{"formula": "(110) CaZnSn surface", "sg": "F-43m", "case": "thickness t = 11.7 Å", "xc": "PET-MAD-S 1.6 (machine-learned potential)", "surface energy γ [J m-2]": 0.86}
{"formula": "(100) MgSeO3 surface", "sg": "Pnma", "case": "thickness t = 8.8 Å", "xc": "GGA-PBEsol", "surface energy γ [J m-2]": 0.65}
{"formula": "(11-20) KZnP surface", "sg": "P63/mmc", "case": "thickness t = 6.1 Å", "xc": "GGA-PBEsol", "surface energy γ [J m-2]": 0.63}
{"formula": "(001) CsI4 surface", "sg": "P21/c", "case": "thickness t = 20.4 Å", "xc": "TM", "remark": "doubtful: it includes the strain energy of another functional's geometry", "surface energy γ [J m-2]": 0.11}
{"formula": "(110) K2NiF6 surface", "sg": "Fm-3m", "case": "thickness t = 11.4 Å", "xc": "r²SCAN", "surface energy γ [J m-2]": 0.24}
{"formula": "(001) MoIr2 surface", "sg": "I41/amd", "case": "thickness t = 11.5 Å", "xc": "SevenNet-l3i5 (machine-learned potential)", "surface energy γ [J m-2]": 3.11}
{"formula": "YRh2Ga2", "sg": "P4/nmm", "case": "(100) surface, 4.2 Å film", "xc": "BEEF-vdW", "remark": "doubtful: it includes the strain energy of another functional's geometry", "surface energy γ [J m-2]": 1.23}
{"formula": "(101) Ru2Al3 surface", "sg": "I4/mmm", "case": "thickness t = 12.0 Å", "xc": "PET-MAD-S 1.6 (machine-learned potential)", "surface energy γ [J m-2]": 2.72}